Crystal & Symmetry & System & Functional & Theoretical band gap [eV] \\
\hline
CdSbS2Cl & C2/m & - & r2SCAN+D3(BJ)-ATM & 1.94 \\
TiRuFe$_{2}$ & P4/mmm, tetragonal & on the lattice of VRuFe2 & PBEsol+DMFT & 0.00 \\